Computed values

* hexagonal close-packed Zr, uniaxial [0001] strain of +1%: EAM (force field) (remark: without LO-TO splitting) highest phonon wavenumber at q = 0 (without LO–TO splitting) 182 cm⁻¹
* CdMnSe2 (Cm), uniaxial [001] strain of +2.25%: DFT (LDA) (remark: doubtful) hole effective mass m_h* harmonically averaged over directions 0.357 m_0
* Ge5SiN8 (Pm), +1% uniaxial strain along [010], other dimensions held: DFT (LDA) calculated smallest direct gap 2.489 eV
* wurtzite HgTe, with the lattice vectors of CdTe: PBE0 (remark: doubtful: the k-mesh, or the interpolation on it, may be too coarse) calculated bandgap 0.62 eV [observed: unstrained HgTe (zincblende, F-43m): band gap 0.0 eV (298 K, zero-gap, direct)]